* AlBN2 [Pm], +1% uniaxial strain along [100]: rVV10 (remark: without LO-TO splitting) highest Γ-point phonon frequency 1394 cm^-1
* K2CaMgF6 [Fm-3m]: HSE06+BSE binding energy Eb of the lowest-energy direct exciton 1.578 eV, RI at 589 nm (incl. excitons) 1.482
* Pb1 Si2 Sn3 [Imm2]: PBEsol enthalpy of formation 0.21 eV/atom
* C1 Sc3 [R3̄m]: PBEsol orientationally averaged ρλ figure of merit 19.11 10⁻¹⁶ Ω m², in-plane ρ0 × λ (⊥ c) 17.25 10⁻¹⁶ Ω m², c-axis resistivity–mean free path product 24.35 10⁻¹⁶ Ω m², Poisson's ratio νH in the Hill approximation 0.343
* As2 Ca2 Hg1 Zn1 [Cm]: r2SCAN+rVV10+SOC atomic volume 23.7 Å³/atom
* Ag1 Ni4 Zr1 [F4̄3m], +2.4% biaxial strain in the (001) plane: PBEsol atomic volume 13.1 Å³/atom
* In1 Mg1 Zn1 [P6̄2m], on the lattice of MgZnAl: r2SCAN mean density of states in a window of roughly ±0.2 eV centred on EF 0.322 states/eV per atom
* Cu1 Mo1 V2 [P4/mmm]: PBEsol (remark: without LO-TO splitting) highest Γ-point phonon frequency 293 cm^-1
* trifluoroarsine [Pna2₁], at 3 GPa: r2SCAN+D3(BJ) (remark: without LO-TO splitting) highest Γ-point phonon frequency 706 cm^-1
* ordered Hf₀.₅Zr₀.₅O₂ [P4̄2₁m]: BLYP calculated Eg^dir 3.539 eV
* As1 Nb1 Zr1 [I4/mmm], -1.6% biaxial strain in the (001) plane: HISS (remark: without LO-TO splitting) highest Γ-point phonon frequency 312 cm^-1
* ordered Sn₀.₇₅Ge₀.₂₅S₂ [C2]: r2SCAN me* 0.40 mₑ